According to r2SCAN, Na3PO4 (Pmn21) has a position of the hole polaron level relative to the valence band edge of 2.38 eV and a hole self-trapping energy of 1.00 eV.